At the r2SCAN level, RbK4Ag3F12 (Im-3) shows a magnetic moment per atom of 0.10 Bohr magnetons per atom.
At the r2SCAN level, intermetallic Zr3Al (I4/mmm) shows a Vzz(Al) of 0.53 ×10²¹ V/m², a quadrupole asymmetry parameter for aluminum of 0.00, an Al quadrupolar coupling constant CQ (absolute value) of 1.88 MHz and a highest-frequency Al NQR line of 0.564 MHz.